DFT results

[GW (G0W0 from PBE)] ordered Zr0.5Ti0.5CoBi (P-4m2), on the lattice of ZrTiCo2Sb2: theoretical smallest direct gap = 1.497 eV